{"formula": "noncentrosymmetric orthorhombic Pca2₁ polymorph of ZrO2", "case": "(101) film, -3% biaxial strain, lowest-barrier unconstrained switching path found, 32 f.u.", "xc": "HSE06 on r2SCAN+rVV10 geometries", "computed Eg (at the transition state) [eV]": 5.75}